First-principles data

Crystal; Symmetry; System; Functional; Remark; Result
Ag3SbSe4; I-42m; electron transport; r²SCAN + spin-orbit coupling; The undoped crystal's own electrons and holes change the coefficient by 10 μV/K or more up to 10¹⁸ per cm³ at 300 K, up to 10¹⁹ at 600 K and up to 10²⁰ at 900 K, and the second set's often at heavier doping and lower temperature too. Those values hang on the gap, and on giving electrons and holes the same relaxation time. r2SCAN can close a real gap. HSE06 gives these bands a gap of 0.45 eV; "thermoelectric power at 300 K and a carrier density of 1e+18 cm⁻³ -76 uV/K; thermoelectric power at 300 K and a carrier density of 1e+19 cm⁻³ -57 uV/K; thermoelectric power at 300 K and a carrier density of 1e+20 cm⁻³ -63 uV/K"
LiBeN2H5F4; Pna2_1; -; r2SCAN; signs depend on the cell's orientation; "optical-phonon contribution to the Pockels tensor element r13 0.94 pm/V; optical-phonon contribution to the Pockels tensor element r51 0.89 pm/V; optical-phonon contribution to the Pockels tensor element r33 0.59 pm/V; optical-phonon contribution to the Pockels tensor element r23 -0.80 pm/V; optical-phonon contribution to the Pockels tensor element r42 0.06 pm/V"
Na3MoO3F3; R3; p-type carriers; r²SCAN + spin-orbit coupling; The holes are so heavy that they may hop rather than move in bands, which the calculation assumes; "thermoelectric power at 300 K and a carrier density of 1e+18 cm⁻³ 819 uV/K; thermoelectric power at 300 K and a carrier density of 1e+19 cm⁻³ 620 uV/K; thermoelectric power at 300 K and a carrier density of 1e+20 cm⁻³ 422 uV/K; thermoelectric power at 300 K and a carrier density of 1e+21 cm⁻³ 221 uV/K"
AgAsTeO6; P-31c; electron transport; HSE06 + spin-orbit coupling; -; "thermoelectric power at 900 K and a carrier density of 1e+18 cm⁻³ -510 uV/K; thermoelectric power at 900 K and a carrier density of 1e+19 cm⁻³ -314 uV/K; thermoelectric power at 900 K and a carrier density of 1e+20 cm⁻³ -138 uV/K"
KAuF4; I4/mcm; electron transport; r²SCAN + spin-orbit coupling; -; "peak thermoelectric power factor per relaxation time at 300 K 12 ×10¹⁰ W/(m K² s); peak thermoelectric power factor per relaxation time at 600 K 12 ×10¹⁰ W/(m K² s); peak thermoelectric power factor per relaxation time at 900 K 10 ×10¹⁰ W/(m K² s)"
Ca2MnRhO6; P21/m; at 300 K; r²SCAN+U; -; "κL along a in a single 100 nm grain 4.6 W/m-K; lattice thermal conductivity κL of an individual 100 nm crystallite along the b axis 5.6 W/m-K; intragranular κ_lat along the c axis (grain size 100 nm) 5.0 W/m-K"
ordered Mg2Ge0.5Si0.5; P4/mmm; p-type carriers; HSE06 + spin-orbit coupling; -; "thermoelectric power at 600 K and a carrier density of 1e+18 cm⁻³ 278 uV/K; thermoelectric power at 600 K and a carrier density of 1e+19 cm⁻³ 425 uV/K; thermoelectric power at 600 K and a carrier density of 1e+20 cm⁻³ 242 uV/K; thermoelectric power at 600 K and a carrier density of 1e+21 cm⁻³ 86 uV/K"
Ge2SiO6; C2/c; -; HSE06; -; "optical dielectric constant 2.42; index of refraction 1.55; birefringence 0.037; R (below Eg) 0.047; electronic dipole polarizability 10.4 Å³ per formula unit"